Simulation summary

MgCd2S2Se (Imm2), Bi-on-Se substitution, 1 out of 5 by DFT (r2SCAN) => net magnetic moment of the simulation cell (spin only) 1 μ_B, largest on-site spin moment 0.291 μ_B